Simulation summary

ZnO (P63mc) with Mo on 6.25% of the Zn sites (2.6×10²¹ cm⁻³) (periodic array of neutral dopants, at the undoped r2SCAN lattice, site symmetry m) was studied in r2SCAN meta-GGA (remark: not checked against measurements; another form is close in energy, and other methods may prefer it), where its Δ_SOC(E_F − E_C) for the undoped host with rigid bands at the same electron concentration n equals 0.000 eV.

MgZnO2 (Pmc21) with Ga on 6.25% of the Zn sites (1.3×10²¹ cm⁻³) (ordered alloy, periodic array of neutral dopants, at the undoped r2SCAN lattice) was studied in r2SCAN meta-GGA (remark: not checked against measurements), where its Δ_SOC(E_F − E_C) for the undoped host with rigid bands at the same electron concentration n equals 0.000 eV.

cubic BN (F-43m) with C on 6.25% of the N sites (5.3×10²¹ cm⁻³) (periodic array of neutral dopants, at the undoped r2SCAN lattice) was studied in r2SCAN meta-GGA (remark: not checked against measurements), where its SOC-induced change in E_VBM − E_F (undoped host, rigid-band approximation, same hole concentration) equals 0.007 eV.

Si_B-doped cubic BN (F-43m) at 1.56% B-site occupancy (1.3×10^21 cm^-3) (periodically repeated neutral dopants, lattice constants fixed at the undoped r2SCAN values) was studied in r2SCAN meta-GGA (remark: not checked against measurements), where its Δ_SOC(E_F − E_C) for the undoped host with rigid bands at the same electron concentration n equals 0.000 eV.